Calculated properties

tetragonal Ba₆SiGeO₁₀ in I4̄2m, No. 121 | vdW-DF (remark: doubtful) | reciprocal of the direction-averaged inverse hole effective mass 1.171 m_0
monoclinic Sn₄S₅Te₂Se in Cm, No. 8, substitutional I on the Te site, with 16.7% iodine | LDA | N(E) within ~0.4 eV of E_F 0.167 states/eV per atom
monoclinic Zn₃Ti₂Ge₃ in C2/m, No. 12 | GGA-PBE | N(E) within ~0.4 eV of E_F 0.406 states/eV per atom
orthorhombic Zr₂Ti₂VN₅ in Imm2, No. 44 | GGA-PBE | N(E) within ~0.4 eV of E_F 0.482 states/eV per atom | spin polarisation near the Fermi level 13.76 % | max. atomic spin moment m_s 1.088 Bohr magnetons